RhAlCu4 [P4/mmm] by DFT-PBEsol → K0 173 GPa